{"compound": "Ta₂N", "space_group": "P-31m, no. 162", "system": "one Br atom captured by the N monovacancy, most favorable of the nonequivalent N sites, Br surrounded by 6 Ta and 3 N atoms", "method": "r²SCAN", "Bader charge of Br [e]": -1.13, "Bader volume of Br [Å³]": 16.9}